Calculated properties

Task: estimate the PBEsol result for HfSi₂W [Imm2, orthorhombic].
Answer: heat of formation -0.28 eV per atom

Task: estimate the r2SCAN+rVV10 result for CdHg₂In₃Sb₃Se₃ [Cm, monoclinic].
Answer: heat of formation -0.30 eV per atom

Q: What does rev-vdW-DF2 give for In4AuSb5 [Imm2]?
A: The heat of formation is 0.02 eV per atom.

Task: estimate the r²SCAN result for LuO₆Sc₃ [R3̄, rhombohedral].
Answer: heat of formation -3.76 eV per atom

Q: What does r2SCAN-L give for Se₂SnSr [Cm, monoclinic]?
A: The heat of formation is -1.35 eV per atom.

Q: What does SevenNet-l3i5 (machine-learned potential) give for Mg₅S₄Se [R3m, rhombohedral]?
A: The heat of formation is -1.38 eV per atom.

Task: estimate the r2SCAN+D4 result for Ag3TlBi2O6 [C2/m].
Answer: heat of formation -0.73 eV per atom

Q: What does MACE-MPA-0+D3(BJ) (machine-learned potential) give for Br₈SnZr [P2, monoclinic]?
A: The heat of formation is -1.32 eV per atom.

Q: What does vdW-DF3-opt2 give for Mg2Zn2STe3 [Cm]?
A: The heat of formation is -0.74 eV per atom.

Task: estimate the MS2 result for WAl5 [P6322] (remark: doubtful: it includes the strain energy of another functional's geometry).
Answer: heat of formation -0.16 eV per atom

Q: What does LDA give for AgAl₂AuS₄ [I4̄, tetragonal]?
A: The heat of formation is -0.77 eV per atom.

Task: estimate the PBEsol result for Br₄LiMn [I4̄, tetragonal].
Answer: heat of formation -1.00 eV per atom

Task: estimate the r²SCAN result for Cd₅SSeTe₃ [Cm, monoclinic].
Answer: heat of formation -0.64 eV per atom

Task: estimate the r²SCAN result for Ba3Sr5Pb16 [Pm] (remark: doubtful: it includes the strain energy of another functional's geometry).
Answer: heat of formation -0.53 eV per atom

Q: What does LDA give for Ag₂HfZr₃ [P4mm, tetragonal]?
A: The heat of formation is -0.13 eV per atom.

Q: What does SCAN give for In4As3Sb [R3m] (remark: doubtful: it includes the strain energy of another functional's geometry)?
A: The heat of formation is -0.27 eV per atom.